Calculated properties

With PBEsol ΔSCF on r2SCAN+rVV10 geometries, we obtain for a C atom (in C2F3O2; bonded to 3 F and C) of reacted CF3COOH (split into C2F3O2 (on Si) and H (on N)) on amorphous Si3N4 (NH2: 4.3 nm⁻², NH: 4.3 nm⁻²) (surface concentration Γ = 0.86 nm⁻²) (remark: its lab check passed, but had no case like this; one small patch, and a learned potential made the glass; the surface is metastable, as it has a lower form; other products may be lower; less sure, as electrons probably drifted into a level that the hole pulls down) a C 1s core-electron binding energy (CEBE) from the adsorbate-free substrate's vacuum level on a scale anchored to one measured line of 296.94 eV.

With scalar-relativistic r2SCAN, we obtain for an isolated Zn⁰–Rh⁰ atom pair (lowest-energy state found, zero impact parameter, as a function of c.m. collision energy) (remark: not checked against measurements) a minimum interatomic separation R_min in a collision at 1 eV of 1.862 Å, a minimum interatomic separation R_min in a collision at 3 eV of 1.749 Å, a minimum interatomic separation R_min in a collision at 10 eV of 1.552 Å, a minimum interatomic separation R_min in a collision at 30 eV of 1.329 Å, a minimum interatomic separation R_min in a collision at 100 eV of 1.069 Å and a minimum interatomic separation R_min in a collision at 300 eV of 0.834 Å.

Calculations on Si-O bond breaking (silylated oxide or low-k film cluster: SiF3-OSi(CH3)3, etching species: HF2⁻, solvent: water) (associative alternative to the lowest reaction path identified, at 1 M etchant with 3 more explicit waters) with LC-ωPBE-D3(BJ)/SMD//B3LYP-D4 (remark: this method missed its lab check; rough, as a constrained structure stands in for a saddle) yield a Δ‡G at 25 °C (greatest increase from the reactants or any preceding local minimum) of 34.7 kJ mol⁻¹.

With hybrid DFT (HSE06), we obtain for vacancy-compensated Dy-doped Pca2₁ Hf0.5Zr0.5O2, Dy on 6.25% of cation sites and vacancies on 1.56% of O sites (zero external stress, one Hf15Zr15Dy2O63 SQS supercell, one domain, index 1 for the long axis and 3 for the polar axis, pointing along P relative to fluorite) (remark: not checked against measurements) a d33 piezoelectric coefficient of -1.6 pm/V, a d31 piezoelectric coefficient of -3.3 pm/V, a d32 piezoelectric coefficient of -2.2 pm/V, a d15 piezoelectric coefficient of -3.5 pm/V, a d24 piezoelectric coefficient of 6.4 pm/V and an effective piezoelectric coefficient d33,f of a clamped film along c of -3.15 pm/V.

Calculations on an isolated K⁰–Zr⁰ atom pair (lowest-energy state found, with respect to the isolated atoms) with scalar-relativistic CCSD(T) (remark: not checked against measurements) yield an interaction potential at an internuclear distance of 1.5 Å of 21.27 eV, an interaction potential at an internuclear distance of 1.6 Å of 14.83 eV, an interaction potential at an internuclear distance of 1.8 Å of 7.154 eV, an interaction potential at an internuclear distance of 2 Å of 3.451 eV, an interaction potential at an internuclear distance of 2.2 Å of 1.694 eV and an interaction potential at an internuclear distance of 2.4 Å of 0.805 eV.

Calculations on a single Cu self-diffusion hop by the vacancy mechanism in orthorhombic Cu3Al (space group No. 59) (Cu(2b) → Cu(4e), jump distance 2.57 Å, fractional vector (0, -0.25, 0.5), cell setting with a < b) with RPBE (remark: not checked against measurements) yield a migration barrier of 0.57 eV and a reverse migration barrier of 0.61 eV.

With r2SCAN+rVV10, we obtain for Mo(CO)6 adsorbed on a full inhibitor layer of benzenethiol (bound by PhSH → C6H5* + S* + ½ H2; 2.0 per nm²), less one molecule per cell, on clean tungsten (110) surface (simulation cell cross-section 1.48 nm²) a shortest oxygen–tungsten distance, from the molecule to the surface of 2.24 Å, a Δz of the precursor's Mo from the undisturbed layer's top heavy atom, positive above it of 3.0 Å and a net molecular charge in the adsorbed state (Bader partitioning) of -0.17 e.

Calculations on AlHMe2 adsorbed on hydroxylated monoclinic ZrO2(-111), with 4.5 bridging OH per nm² (adsorbed without dissociation, 0.75/nm²) with r2SCAN+rVV10 (remark: a bond of the surface opens) yield a total Bader charge summed over the adsorbate atoms, net of nuclear charge of 0.23 e and an adsorbate-induced shift of the vacuum level of 0.51 eV.

Calculations on an O vacancy near the interface of HfO2/SiO2 on Si(110) (site bound to 4 Hf in a-HfO2, 2.9 Å away from interface 2, the first between SiO2 and HfO2) with hybrid DFT (HSE06) (remark: one site in one model) yield a total spin moment in charge state 0 of 0.00 μB and a nearest Hf–Hf spacing across the vacancy for q = 0 of 3.30 Å.

Calculations on an isolated Kr⁰–Zr⁰ atom pair (most stable electronic state found, plus sign indicates excess positive charge on the Zr side) with scalar-relativistic r2SCAN yield a net electric dipole at a pair distance of 0.3 Å of -2.50 D, a net electric dipole at a pair distance of 0.35 Å of 0.76 D, a net electric dipole at a pair distance of 0.4 Å of 0.43 D, a net electric dipole at a pair distance of 0.45 Å of 0.11 D, a net electric dipole at a pair distance of 0.5 Å of -0.89 D and a net electric dipole at a pair distance of 0.6 Å of -2.44 D.

With rev-vdW-DF2, we obtain for the dissociation of adsorbed IrCl3 into adsorbed IrCl2 and Cl on Ir(111) (remark: it probably has a faster way to split) an Ir-Cl bond length in the transition state (breaking bond) of 2.77 Å, a TS imaginary mode frequency with a frozen slab (absolute value) of 45 cm-1, a net Bader charge of the adsorbate at the transition state of -0.51 e and a ZPE difference between transition state and initial state of -0.02 eV.

With HSE06 on r2SCAN geometries, we obtain for a Zn atom (neighbours O at 1.94, 1.94, 1.99 and 2.05 Å; H at 2.13 Å; nearest metal Zn at 2.81 Å; 2.13 Å from the defect) at interstitial H (charge 0; as H on metal; nearest metals Zn at 1.8 Å, Zn at 2.1 Å, In at 2.6 Å, Zn at 2.8 Å and In at 3.1 Å) in amorphous InGaZnO4 cooled from the melt at 3 K/ps (remark: a learned potential made the glass; the structure isn't a minimum in HSE06; this form is never the stable one in HSE06) a s-channel spin population in the atom's projector augmented-wave sphere of -0.006 electrons, an α minus β p-electron population in the atom's PAW sphere of -0.004 electrons and a d-projected spin population within the atomic PAW sphere of 0.014 electrons.

With harmonic transition-state theory on rev-vdW-DF2, we obtain for loss of one H atom from adsorbed COH to the surface, forming CO* and H*, on Al-terminated Al3Ti(110) (remark: this method missed its lab check on barriers) a log10 of the forward rate constant in s⁻¹ at 200 °C of 7.2, a log10 of the forward rate constant in s⁻¹ at 300 °C of 8.2, a log10 of the forward rate constant in s⁻¹ at 400 °C of 8.9 and a log10 of the reverse rate constant in s⁻¹ at 300 °C, per site at unit coverages of -0.1.

With hybrid DFT (HSE06), we obtain for the [1-10](331) symmetrical tilt boundary in rutile-type SnO2 (remark: not checked against measurements; a lower structure may exist) a GBE (grain boundary energy) of 1.804 J m-2.

With DFT-PBEsol, we obtain for the band of the Si-N stretch of NH2 bonded to Si (mixed with the motion of the slab's own bonds; 7 modes per cell) on α-cristobalite SiO2(101) with a surface NH2 density of 4.9 nm⁻² (supercell cross-section 1.6 nm²) (remark: not checked against measurements; one of several forms of this termination) an absolute IR intensity A per cell (E-field perpendicular to the surface) of 0.1 km/mol.

Calculations on BCl3 adsorbed on bare NiAl(110) (coverage 1.08 per nm², intact) with vdW-DF2 yield a closest bonding distance of adsorbate B to surface Ni of 2.08 Å.

With r2SCAN+rVV10, we obtain for the reaction Si-H + H2 → Si-H + H2 of one molecule with one Si-H bond in hydrogenated a-SiCN containing 39 atom % H (Si36N22C28H54 supercell) (at one 1.5 Å bond picked as typical, with the attacked Si bonded to 1 H, 1 N and 2 C, and the leaving H to 1 Si, before the molecule comes) (remark: the glass is a bond-switching model) a net charge on the attacked Si by Bader partitioning of 2.83 e and a Bader charge on the leaving H atom of -0.68 e.

With rev-vdW-DF2, we obtain for the reaction Ru(acac)3* → Ru(CH3C(O)CHC(CH2)O)(acac)2* + H* on Ru(0001) precovered with 5.0 O per nm² (1.59 nm² cell, acac: acetylacetonate) (remark: this method missed its lab check on clean surfaces' barriers; any barrier to entering the layer is left out) a saddle-point energy with respect to the gaseous reactant of -2.49 eV.

Calculations on the second intermediate in the H3PO4-assisted hydrolysis of the Si–N bond of Si(NH2)3-NH2 (silicon nitride cluster model) in aqueous solution (3 further explicit waters, etchant at 1 mol/L, associative path; at this point: adduct) with B3LYP-D4/C-PCM yield an internuclear distance of the scissile Si–N bond to the leaving group of 1.937 Å, a Si–O bond distance (new bond) of 1.942 Å and an angle between the newly bound group and the leaving group at the reaction center of 177 °.

Calculations on an isolated B⁰–Ta⁰ atom pair (lowest-energy state found, classical scattering from the repulsive branch, as a function of c.m. collision energy) with scalar-relativistic ωB97M-V (remark: not checked against measurements) yield a momentum-transfer cross section at 100 eV of 2.49 Å², a momentum-transfer cross section at 300 eV of 1.46 Å², a momentum-transfer cross section at 1000 eV of 0.704 Å² and a momentum-transfer cross section at 3000 eV of 0.321 Å².

Calculations on the reaction Ru(tmm)(CO)3 → Ru(tmm)(CO)2* + CO (Ru(tmm)(CO)3 = tricarbonyl(trimethylenemethane)ruthenium) at a full inhibitor layer of (dimethylamino)trimethylsilane (bound by SiMe3(NMe2) + H* → SiC3H9* + C2H7N; 2.5 per nm²) on amorphous Si2N2O slab bearing NH2 (1.7 nm⁻²), OH (3.4 nm⁻²) and NH (3.4 nm⁻²) (simulation cell cross-section 1.18 nm²) with r2SCAN+rVV10 (remark: not checked against measurements; a spectator ligand has slipped on or left its metal; its edge-sharing tetrahedra may be unusually reactive; one patch of a glass that a learned potential made; the slab has a lower form) yield a ΔE_rxn (separated reactants → adsorbed products) of 2.14 eV and a net reaction energy with reactants and products at infinite separation of 2.27 eV.

With r2SCAN on r2SCAN+rVV10 geometries, we obtain for the reaction Hf-N + HF → Hf-F + H-N of one molecule with one Hf-N bond in amorphous Hf2Si2O5N2 (at one 2.09 Å bond picked for a low transition state, with the attacked Hf bonded to 3 O and 3 N, and the leaving N to 1 Si and 2 Hf at angles of 111° and 122° to the bond) (remark: the same calculation in r2SCAN+rVV10 missed its lab check on reaction energies; a learned potential made the glass; other bonds change too; the search is unsure in glasses with a metal; the molecule falls apart with no barrier; the attacked bond doesn't fully break) a ΔrE relative to the infinitely separated molecule and glass, negative if exoergic of -1.64 eV.

Calculations on aqueous-phase [RuF(OH)(H2O)4]+ (octahedral coordination, spin doublet) with B3LYP-D4/C-PCM with no outer waters yield a r(Ru–F) of 1.957 Å, a bond length R(Ru–OH) of 1.926 Å, a shortest Ru–OH2 bond length of 2.100 Å and a length of the longest ruthenium–water bond of 2.142 Å.

Calculations on the GeF4(OH)2²⁻ ion in water solution (octahedral, spin multiplicity 1) with B3LYP-D4/C-PCM with 12 explicit outer waters yield a d_avg(Ge–F) of 1.863 Å, a mean Ge–OH bond distance of 1.856 Å, a number of hydrogen bonds accepted from the solute by outer-shell water molecules of 2 and a number of H-bonds accepted by the solute from the outer waters of 8.